PBEsol run on HgCaPH (R-3m) finished: elastic Debye temperature = 306.8 K
r2SCAN run on MoCrV4 (Cmmm) finished: elastic Debye temperature = 390.5 K
PBEsol run on Bi8Ga3In5 (C2/m) finished: elastic Debye temperature = 134.4 K
PBEsol run on Li5PSe (P4/mmm) finished: elastic Debye temperature = 520.3 K